Simulation summary

1. cubic cobalt disilicide [Fm-3m], chemical (antisite) disorder, long-range order parameter 0.74, where 1 is ordered and 0 random, begun with parallel moments: PBEsol (remark: not fully relaxed) minimum Co–Co nearest-neighbor distance 2.23 angstrom, shortest Co–Si distance 2.13 angstrom, minimum Si–Si nearest-neighbor distance 2.34 angstrom